DFT results

- rupture of the Si–Br bond of the post-halogen-etch silicon model cluster Si(SiH$_3$)$_3$–Br by NH$_3$(aq), explicit solvation by 3 further H2O, 1 mol dm⁻³ etchant, by an associative mechanism: ωB97M-V/SMD//B3LYP-D4 (remark: this method missed its lab check) contribution of the gas-phase electronic energy to Δ‡G at T = 25 °C -21.8 kJ mol⁻¹, solvation contribution to the Gibbs free energy of activation (implicit solvent, 25 °C) 3.6 kJ mol⁻¹, zero-point correction to the Gibbs free energy barrier at 25 °C 6.8 kJ mol⁻¹, thermal enthalpy correction to ΔG‡ (excluding ZPE) at 25 °C 1.9 kJ mol⁻¹, entropy term (-TΔS) of the free energy barrier at 25 °C 50.0 kJ mol⁻¹
- Sc-for-Al and O-for-N co-substitution pair at the (10$\bar{1}$0) 180° domain wall of wurtzite-structure AlN, IDB* zigzag wall, q = +1, defect sites (0.333, 0.667, 0) and (0.333, 0.667, -0.5) in the paraelectric reference cell, 93 Å² of wall per defect, wall kept planar as it moves: PBEsol on r2SCAN+rVV10 geometries (remark: not checked against measurements) activation energy for motion of an equal area of pristine domain wall 2.868 eV
- 5-layer stack of BN in Ab Bc Ca Ab Bc stacking, stacking notation starts at the bottom, capitals mark anions: rev-vdW-DF2 (remark: not checked against measurements) absolute VBM position (referenced to the vacuum above) -5.480 eV, CBM vs. vacuum (top surface) -1.604 eV
- (0001)-oriented AlN whose top aluminum layer is 75% NH$_2$-capped and 25% NH$_3$-capped, etch step *Al + *NH2 + HF(g) + H2O(g) → *Al-F + H2O(g) + NH3(g) (HF turning NH2 into NH3, with H2O as the proton's relay), 1.00 nm² surface cell: transition-state theory on RPBE//r2SCAN+rVV10 (remark: not checked against measurements; the polar slab has an unscreened field) log10 of the rate constant of crossing the barrier in s⁻¹ (from an intermediate, 25 °C) -20.7, log10 of the rate constant of crossing the barrier in s⁻¹ (from an intermediate, 250 °C) -6.4, log10 of the rate constant of crossing the barrier in s⁻¹ (from an intermediate, 600 °C) 1.1